Computed values

| formula | space group | system | theory | result |
|---|---|---|---|---|
| GeSiTi2V2 | P4mm | - | PBEsol | heat of formation -0.7 eV atom⁻¹ |
| molybdenum diselenide (MoSe2) | - | sheet, ε_biax = +2% in plane | PBEsol | electron affinity χ 4.1 eV |
| Sr2TiSnO6 (strontium titanium tin oxide) | Fm-3m | - | MACE-MPA-0 (machine-learned potential) | volume per atom 13 Å^3/atom |
| NaTi2Cr6O13 (sodium titanium chromium oxide) | R-3 | - | PBE+U | volume per atom 11 Å^3/atom |